Computed values

Calculations on Nb on Al's site in InAl3P4 (P-43m) (an ordered alloy) with DD-RSH-CAM yield a distance from the Nb atom to its nearest neighbour, P (charge -1) of 2.48 Å and a displacement of the Nb atom from the lattice site (charge -1) of 0.01 Å.